First-principles data

With CCSD(T)//ωB97X-D3(BJ), we obtain for the gas-phase reaction e + SnHCl2 → SnCl2 + H⁺ + 2e (remark: not checked against measurements) a thermochemical threshold at 0 K of 14.60 eV.
With CCSD(T)//ωB97X-D3(BJ), we obtain for the gas-phase dissociative ionization e⁻ + NiHI → NiI⁺ + H + 2 e⁻ (remark: not checked against measurements; a ground state's spin is unsure) a thermochemical threshold at 0 K of 10.81 eV.
With ωB97M-V//ωB97X-D3(BJ), we obtain for the gas-phase electron-impact dissociative ionization e + SF6 → SF5⁺ + F + 2e (remark: not checked against measurements) a thermochemical threshold at 0 K of 13.97 eV.
With B2GP-PLYP-D3(BJ)//ωB97X-D3(BJ), we obtain for the gas-phase dissociative electron attachment e⁻ + Ta(NtBu)H3 → Ta(NtBu)H2⁻ + H (remark: not checked against measurements; a ground state's spin is unsure) a thermochemical threshold at 0 K of 2.70 eV.
Calculations on the gas-phase dissociative electron attachment e⁻ + InMe2(NEt2) → InMe(NEt2)⁻ + CH3 with PBE0-D3(BJ)//ωB97X-D3(BJ) (remark: not checked against measurements) yield a thermochemical threshold at 0 K of 1.09 eV.
With CCSD(T)//ωB97X-D3(BJ), we obtain for the production of NH2⁻ plus WF2 by dissociative attachment of a free electron to vapor-phase WF2(NH2) (remark: not checked against measurements; a ground state's spin is unsure) a thermochemical threshold at 0 K of 3.07 eV.
Calculations on the gas-phase dissociative electron attachment e⁻ + Ir(acac)(C2H4) → Ir(acac)⁻ + C2H4 (acac: acetylacetonato) with r2SCAN-D4//ωB97X-D3(BJ) (remark: not checked against measurements; a ground state's spin is unsure) yield a thermochemical threshold at 0 K of 1.87 eV.
Calculations on the gas-phase dissociative ionization e⁻ + Ir(acac)3 → Ir(acac)2⁺ + acac + 2 e⁻ (acac: acetylacetonato) with ωB97M-V//ωB97X-D3(BJ) (remark: not checked against measurements) yield a thermochemical threshold at 0 K of 10.19 eV.